First-principles data

When H interstitial at a threading edge dislocation in GaN (space group P63mc) (Burgers vector 1/3⟨11-20⟩, line along [0001], glide plane (1-100), core structure: 8 ring, one defect per 10.4 Å of line) is calculated with r2SCAN meta-GGA (remark: this method missed its lab check in Si; the clean core has a lower form, which was corrected for; the core shifts or is rebuilt, so it depends on the defects' spacing), the binding energy to the dislocation (positive if they attract, Fermi level 0.5 eV above the valence band) is 2.57 eV and the binding energy to the dislocation (positive if they attract, Fermi level 2.03 eV above the valence band) is 3.57 eV.
When boron interstitial at the 90-degree Si-core basal-plane Shockley partial in SiC (space group P63mc) (4H polytype, Burgers vector 1/3⟨1-100⟩, line along ⟨11-20⟩, glide plane (0001), core structure: glide set, with the double-period reconstruction, one defect per 12.3 Å of line) is calculated with dielectric-dependent r2SCAN hybrid on r2SCAN geometries (remark: the same calculation in r2SCAN missed its lab check in Si; the clean core has a lower form, which was corrected for; the core shifts or is rebuilt, so it depends on the defects' spacing), the binding energy to the dislocation (positive if they attract, charge +1) is 3.31 eV.
When interstitial Ta at the 90° Shockley partial in Si (space group Fd-3m) (Burgers vector 1/6⟨112⟩, line along ⟨110⟩, glide plane (111), core structure: glide set, with the single-period reconstruction, one defect per 15.4 Å of line) is calculated with HSE06 on r2SCAN geometries (remark: the same calculation in r2SCAN missed its lab check; the clean core has a lower form, which was corrected for), the binding energy to the dislocation (positive if they attract, charge 0) is 1.01 eV and the binding energy to the dislocation (positive if they attract, charge +1) is 1.01 eV.
We ran r2SCAN meta-GGA on the In vacancy at the P-core 90° Shockley partial in InP (space group F-43m) (Burgers vector 1/6⟨112⟩, line along ⟨110⟩, glide plane (111), core structure: glide set, with the double-period reconstruction, one defect per 16.7 Å of line) (remark: this method missed its lab check in Si; includes the potential of a charged line, which depends on the cell; a neighbour fills the vacancy at the core or in the bulk) and found that its binding energy to the dislocation (positive if they attract, Fermi level 0.49 eV above the valence band) is 1.51 eV and its binding energy to the dislocation (positive if they attract, Fermi level 1.03 eV above the valence band) is 1.83 eV.
We ran HSE06 on r2SCAN geometries on interstitial N at the perfect screw dislocation in Ge (space group Fd-3m) (Burgers vector 1/2⟨110⟩, line along ⟨110⟩, core structure: glide set, reconstructed with a double period, one defect per 16.1 Å of line) (remark: the same calculation in r2SCAN missed its lab check in Si; an electronic state is unsure) and found that its binding energy to the dislocation (positive if they attract, Fermi level 0.17 eV above the valence band) is 1.74 eV and its binding energy to the dislocation (positive if they attract, Fermi level 0.42 eV above the valence band) is 2.02 eV.
We ran HSE06 on r2SCAN geometries on oxygen interstitial at the B-core 30-degree Shockley partial in BAs (space group F-43m) (Burgers vector 1/6⟨112⟩, line along ⟨110⟩, glide plane (111), core structure: glide set, with its core atoms paired along the line, one defect per 13.5 Å of line) (remark: the same calculation in r2SCAN missed its lab check in Si) and found that its binding energy to the dislocation (positive if they attract, Fermi level 0.12 eV above the valence band) is 2.22 eV and its binding energy to the dislocation (positive if they attract, Fermi level 1.16 eV above the valence band) is 2.22 eV.
We ran HSE06 on r2SCAN geometries on Cu_Ga substitutional defect at a 30° Shockley partial with Ga core in GaP (space group F-43m) (Burgers vector 1/6⟨112⟩, line along ⟨110⟩, glide plane (111), core structure: glide set, with its core atoms paired along the line, one defect per 15.4 Å of line) (remark: the same calculation in r2SCAN missed its lab check in Si) and found that its binding energy to the dislocation (positive if they attract, Fermi level 0.71 eV above the valence band) is 1.69 eV and its binding energy to the dislocation (positive if they attract, Fermi level 1.96 eV above the valence band) is -0.09 eV.
When Ti_Al at an a-type edge threading dislocation in AlN (space group P63mc) (Burgers vector 1/3⟨11-20⟩, line along [0001], glide plane (1-100), core structure: 4 ring, one defect per 10.0 Å of line) is calculated with r2SCAN meta-GGA (remark: this method missed its lab check in Si; the clean core has a lower form, which was corrected for), the binding energy to the dislocation (positive if they attract, Fermi level at mid-gap, charge 0 at the core and +1 in the bulk) is 1.24 eV, the binding energy to the dislocation (positive if they attract, charge +1) is 1.04 eV and the binding energy to the dislocation (positive if they attract, charge 0) is 2.02 eV.